* 1T-hafnium(IV) selenide, Zr dopant on a Hf site (Zr_Hf), 1 of 9 replaced: LDA (remark: doubtful: it includes the strain energy of another functional's geometry) ΔE_sub -0.07 eV
* Cd4Se3S (space group P-43m), Br dopant on a S site (Br_S), 1 of 4 replaced: PBEsol (remark: doubtful: it includes the strain energy of another functional's geometry) ΔE_sub 0.41 eV
* demicheleite-(I) (bismuth sulfide iodide) (space group Pnma), Se dopant on a S site (Se_S), 1 of 8 replaced: PBE+D3 (remark: doubtful: it includes the strain energy of another functional's geometry) ΔE_sub 0.11 eV
* Cu4YLi (space group F-43m), Ag dopant on a Cu site (Ag_Cu), 1 of 16 replaced: vdW-DF (remark: doubtful: it includes the strain energy of another functional's geometry) ΔE_sub 0.31 eV
* Sn3HfS8 (space group Cm), Bi dopant on a Sn site (Bi_Sn) (site 3 of 3), 1 of 6 replaced: LDA (remark: doubtful: it includes the strain energy of another functional's geometry) ΔE_sub 1.34 eV
* Al2LaGe2 (space group P-3m1), Ba dopant on a La site (Ba_La), 1 of 6 replaced: PBE ΔE_sub 0.64 eV
* silicon dioxide (space group P1), B dopant on a Si site (B_Si) (site 1 of 4), 1 of 8 replaced: WC (remark: doubtful: it includes the strain energy of another functional's geometry) ΔE_sub 3.19 eV
* AlGaPSb (space group R3m), Sn dopant on an Al site (Sn_Al), 1 of 7 replaced: PET-OMat-S (machine-learned potential) ΔE_sub 0.79 eV
* Al4CuRu (space group I422), Co dopant on a Ru site (Co_Ru), 1 of 4 replaced: PET-OMat-S (machine-learned potential) ΔE_sub 0.33 eV
* Hf2SSe3 (space group P-3m1), P dopant on a S site (P_S), 1 of 6 replaced: r2SCAN+D3(BJ) ΔE_sub 2.79 eV
* Au3Pt5 (space group I4/mmm), Pd dopant on an Au site (Pd_Au) (next to 4 Au and 8 Pt), 1 of 12 replaced: PBE ΔE_sub -0.26 eV
* Zn2CdS3 (space group R3), N dopant on a S site (N_S) (site 4 of 4), 1 of 12 replaced: PBE ΔE_sub 3.51 eV
* MgB2TiO6 (space group R-3), In dopant on a Mg site (In_Mg), 1 of 4 replaced: AM05 (remark: doubtful: it includes the strain energy of another functional's geometry) ΔE_sub 3.63 eV
* HfTiO4 (space group F-43m), Ga dopant on a Hf site (Ga_Hf), 1 of 4 replaced: PBEsol (remark: doubtful) ΔE_sub 6.88 eV
* Ge3SiO8 (space group C2), In dopant on a Ge site (In_Ge) (site 2 of 2), 1 of 6 replaced: LDA (remark: doubtful: it includes the strain energy of another functional's geometry) ΔE_sub 3.27 eV
* NbSi2C3 (space group P3m1), P dopant on a C site (P_C) (next to 1 Nb and 3 Si), 1 of 12 replaced: PET-OMat-S (machine-learned potential) ΔE_sub 0.06 eV